Simulation summary

Within r2SCAN meta-GGA, orthorhombic IrPd<sub>2</sub>Al<sub>2</sub> (space group No. 65) is found to have an ε″ (interband, 3 eV) of 10 and an ε″ (interband, 5 eV) of 7.5.

Within r2SCAN meta-GGA, hexagonal LaAgSi (space group No. 186) is found to have an ε″ (interband, 0.5 eV) of 3.2, an ε″ (interband, 0.75 eV) of 6.9, an ε″ (interband, 1 eV) of 29, an ε″ (interband, 1.25 eV) of 36, an ε″ (interband, 1.5 eV) of 25 and an ε″ (interband, 2 eV) of 14.